Simulation summary

Formula, Case, Functional, Remark, Result
hydroxylated hexagonal La₂O₃(0001) (10.0 OH/nm²), "reaction O-H* + HfCl4 → O-HfCl3* + HCl at a full inhibitor layer of aniline (bound by aniline + OH* → C6H6N* + H2O; 3.3 per nm²), less one molecule per cell,, simulation cell cross-section 1.20 nm²", rev-vdW-DF2//r2SCAN+rVV10, "not checked against measurements; the slab has a lower form; the surface has many forms, and lower ones may exist", reaction energy from the separated reactants to the separated products -1.25 eV
bare Ru(0001), "reaction Si(NCO)4 → Si(NCO)3* + NCO*, 1.01 nm² cell, gas at 10 Pa", transition-state theory on r2SCAN+rVV10, "this method missed its lab check on sticking probabilities; a lower path may exist; the product can fall back, so it assumes a further step that takes 1 s", "log10 of the net rate per site in s⁻¹ at 150 °C, ignoring competing reactions -2.4; log10 of the net rate per site in s⁻¹ at 250 °C, ignoring competing reactions -1.6; log10 of the net rate per site in s⁻¹ at 350 °C, ignoring competing reactions -1.1; log10 of the net rate per site in s⁻¹ at 450 °C, ignoring competing reactions -0.7"
pristine (100) surface of TiN, "tricarbonyl(trimethylenemethane)ruthenium adsorbed on a full inhibitor layer of (dimethylamino)dimethyl(octyl)silane (bound by SiMe2(nOct)(NMe2) → SiC12H28N* + ½ H2; 1.1 per nm²), simulation cell cross-section 1.78 nm²", r2SCAN+rVV10, -, nearest-neighbour distance from the molecule's C to inhibitor H 2.57 Å; height of the precursor Ru atom above the topmost heavy atom of the undisturbed layer 1.5 Å; total Bader charge of the adsorbed molecule -0.02 e
"amorphous Al2O3 with 7.2 OH per nm², carrying the product of O-H* + MoO2Br2 → O-MoO2Br* + HBr", "reaction MoO2Br* + H2 → MoHOBr(OH)*, 1.11 nm² cell, gas at 10 Pa", transition-state theory on r2SCAN+rVV10, not checked against measurements; one patch of a glass that a learned potential made; the slab has a lower form; with estimated vibrations, "log10 of the attempt frequency for reaction from the adsorbed state in s⁻¹ at 250 °C 11.0; log10 k_fwd (k_fwd in s⁻¹, adsorbed reactant) at 250 °C -5.2"